First-principles data

an extra Y atom in hydrogenated amorphous silicon nitride (SiN:H) with 20% H (mean over cells' lowest sites) was studied in r²SCAN (remark: not checked against measurements; the glass is a bond-switching model; the guest binds to a flaw of the glass in some cells), where its transition level above valence band (+1/0) equals 3.33 eV.